ωB97M-V/C-PCM//B3LYP-D4 gives the aqueous cleavage of the Si-O bond of Si(OSi(OH)3)2(OH)-OSi(OH)3 (a cluster model of SiO2) by HF2⁻ (3 further explicit waters, etchant at 1 mol/L, associative path) (remark: this method missed its lab check) a Gibbs free energy of association of the separated reactants into the reactant complex at 25 °C of -7.6 kJ mol⁻¹, a Gibbs free energy difference ΔG at 25 °C of transition state 1 (Si-F formation accompanied by H transfer) with respect to the sum of the isolated reactants of 45.4 kJ mol⁻¹, a Gibbs free energy change for forming the intermediate adduct from the separated reactants at 25 °C of 21.7 kJ mol⁻¹, a relative Gibbs energy of TS2 (Si-O cleavage and H transfer, 25 °C, separated reactants = 0) of 37.3 kJ mol⁻¹ and a Gibbs free energy change from the separated reactants to the product complex at 25 °C of 1.4 kJ mol⁻¹.
GGA-PBEsol predicts that Auᵢ migration in zincblende SiGe (an ordered alloy, path: the lowest for long-range travel, charge +1) (remark: a rival form or path lies close; not checked against measurements) has an activation volume for migration (positive when the barrier increases with pressure) of -3.1 Å^3, a rate of change of the diffusion barrier with equibiaxial tensile strain in the (001) plane, lowest value over orientations of 19 meV/%, a strain derivative of the migration barrier for biaxial strain in the (001) plane (tensile positive), maximum over orientations of 20 meV/%, a lower limit over orientations of the slope of hopping barrier versus tensile strain, uniaxial loading along [110] of -2 meV/% and an upper limit over orientations of the slope of hopping barrier versus tensile strain, uniaxial loading along [110] of 22 meV/%.
HSE06 ΔSCF on r²SCAN+rVV10 geometries gives a C atom (in C5H5Mg; bonded to H, 2 C and Mg; one of 5 alike) of the adsorbed product of the step O-H* + MgCp2 → O-Mg(C5H5)* + CpH on α-cristobalite SiO₂ (101) with silanol number α_OH = 4.9 nm⁻² (single silanols) (coverage 0.61 per nm²) (remark: its lab check passed, but had no case like this; the product may have lower forms) a binding energy E_b of the carbon 1s level with respect to the vacuum level of the surface without adsorbates (calibrated to one measured line) of 289.64 eV.
r²SCAN-D4//ωB97X-D3(BJ) predicts that gaseous Al(SiMe3)Cl (name: chloro(trimethylsilyl)aluminium) (remark: not checked against measurements) has a vertical ionization energy of 7.00 eV, an adiabatic ionisation energy to the rearranged cation of 6.28 eV, a VEA of 0.89 eV, an adiabatic electron affinity (AEA) of 1.34 eV and an anion vertical detachment energy of 1.66 eV.